Simulation summary

PBEsol ΔSCF on r²SCAN+rVV10 geometries predicts that a Si atom (bonded to F and 3 C) of intact adsorbed SiMe3F on amorphous HfO2 with 6.7 OH groups/nm² (coverage = 0.84/nm2) (remark: not checked against measurements; one small patch, and a learned potential made the glass) has a core-level Si 2p3/2 binding-energy shift (relative to Si bonded to F and 3 C in gaseous SiMe3F) of -0.54 eV.
r²SCAN+rVV10 predicts that a C atom (in C12H9Co2O6; bonded to 3 H and C; one of 3 alike) of reacted dicobalt hexacarbonyl tert-butylacetylene (split into C12H9Co2O6 (on N and Si) and H (on N)) on β-Si3N4 (0001) surface without adsorbates (coverage = 0.67/nm2) (remark: the surface is metastable, as it has a lower form; other products may be lower) has an internuclear distance of the carbon-hydrogen bond of 1.09 Å, a C-C bond distance of 1.54 Å and a vertical position with respect to the top non-H surface atom prior to adsorption of 3.5 Å.
r²SCAN+rVV10 predicts that one Ar atom in non-crystalline LaAlO3 (energetically preferred site in one glass model, centered 2.21 Å from the nearest atom of the unperturbed network, closest approach Ar–O at 2.76 Å, guest at rest) (remark: a learned potential made the glass; bonds of the glass change) has a q_Bader(Ar) of -0.04 e, a maximum host-atom displacement of 0.98 Å, a strain energy of the glass network of 0.53 eV and a deformation energy E_def remaining after guest removal of 0.04 eV.
DD-PBE0 + transition-state theory with r²SCAN prefactors gives interstitial H in non-crystalline In-Zn oxide of metal ratio In:Zn = 5:1 (174-atom model no. 7) (remark: a learned potential made the glass; the activation energy is too high, to judge by measurements) a base-10 logarithm of the defect diffusivity in cm²/s at 300 °C in the +1 charge state of -11.5 and a base-10 logarithm of the defect diffusivity in cm²/s at 400 °C in the +1 charge state of -10.1.
PBEsol on HSE06 geometries predicts that the La_{Zr}–Ta_{Hf} complex in hafnium zirconate (Pc, #7) (polar orthorhombic phase, Hf and Zr in alternate (001) planes, charge -1, spin 1/2, about C1 symmetry, nucleus: O with 1 Ta at 2.14 Å, 2 Zr at 2.14 to 2.29 Å and 1 Hf at 2.20 Å, 2.14 Å from the atom with the most spin) has an a_iso(¹⁷O) of 1.80 MHz, an anisotropic ¹⁷O hyperfine coupling constant b (A∥ = a + 2b) of -2.74 MHz and a spin-up minus spin-down electron count in the atom's Voronoi cell of 0.035 electrons.
PW6B95-D3(BJ)//ωB97X-D3(BJ) gives the reactant complex of the gas-phase oxidative addition Mo(C6H6)(CO)2 + CH3OH → MoH(C6H6)(CH3O)(CO)2 (singlet) (remark: not checked against measurements) a H − H(separated reactants) at 298 K of -82.1 kJ/mol.
PBEsol (partly with r²SCAN force constants) + T-matrix and Boltzmann transport gives the Mn_{Zn} defect in IGZO (R3m, #160) (ordered model, q = +1, spin moment 4 μ_B, without phonon-carrier scattering, n_def = 1×10²⁰ cm⁻³) (remark: the same calculation in r2SCAN missed its lab check on dopants that give free carriers; leaves out scattering by the defect's spin or reorientation; the real, disordered material conducts heat much less well) an average defect scattering rate of 0.5 THz phonons from mass contrast alone of 0.00015 ns⁻¹, an average defect scattering rate of 1 THz phonons from mass contrast alone of 0.0026 ns⁻¹, an average defect scattering rate of 1.5 THz phonons from mass contrast alone of 0.016 ns⁻¹, an average defect scattering rate of 2 THz phonons from mass contrast alone of 0.066 ns⁻¹, an average defect scattering rate of 3 THz phonons from mass contrast alone of 0.96 ns⁻¹ and an average defect scattering rate of 4 THz phonons from mass contrast alone of 3.5 ns⁻¹.
RPBE//r²SCAN+rVV10 gives the reaction AsH2C(CH3)3(g) → AsHC(CH3)3* + H* (dissociative adsorption) at two top atoms that face each other across a trough (bare Si and bare Si) on otherwise hydrogen-terminated Si(110) surface (1.25 nm² simulation cell) (remark: not checked against measurements; that state lies past the path's highest saddle) an E_ads before reaction (negative = bound) of -0.31 eV.
HSE06 predicts that N on O's site next to a vacancy of Y in cubic Y2O3 (Ia-3) (charge -3, spin 1/2, on the Y site with 6 O at a mean 2.28 Å, about C1 symmetry, nucleus: Y with 1 N at 2.23 Å and 5 O at 2.23 to 2.43 Å, 2.23 Å from the atom with the most spin) (remark: the isotropic part lacks core polarization) has a ⁸⁹Y hyperfine A-tensor eigenvalue of smallest magnitude of 8.68 MHz, an yttrium-89 principal hyperfine coupling of intermediate magnitude of 10.2 MHz and a ⁸⁹Y HFC principal value (largest in magnitude) of 11.0 MHz.
ωB97M-V//r²SCAN+rVV10 predicts that Zr(NEtMe)4 adsorbed on 4H-SiC(0001), with one H on each top Si atom (not dissociated, surface concentration 0.64E14 cm-2) (remark: not checked against measurements) has an E_ads (negative for stable adsorption) of -0.77 eV.
a mean-field microkinetic model on r²SCAN+rVV10//rev-vdW-DF2 (worse than guessing on published processes) gives thermal ALD of MoSi2 on Mo/Si-terminated tetragonal MoSi2(110) from MoH2Cp2, then SiH3Cl (doses: 10 Pa for 2 s then 100 Pa for 10 s, with 5 s purges) (remark: this model missed its lab check; the precursor already loosens a ligand as it lands; the model has no sink for the precursor's carbon, so any that stays limits growth; no growth of MoSi2, with solid SiC favoured; that may be false, as this functional puts deposition too far uphill) a net number of Mo atoms deposited per unit area per cycle at 100 °C of 0.00 atoms/nm², a net number of Si atoms deposited per unit area per cycle at 100 °C of 0.00 atoms/nm², a net number of Mo atoms deposited per unit area per cycle at 200 °C of 0.00 atoms/nm² and a net number of Si atoms deposited per unit area per cycle at 200 °C of 0.00 atoms/nm².
PBEsol gives a 3-atom Mn cluster on α-cristobalite SiO2(101) with 4.9 F per nm² (lowest form found, unreacted with the surface) (remark: the same calculation in r2SCAN+rVV10 missed its lab check) an energy gain per atom on clustering of isolated adatoms (positive if clustering is favorable) of 1.29 eV and a cluster binding energy per atom with respect to atoms in vacuum (> 0 if bound) of 1.35 eV.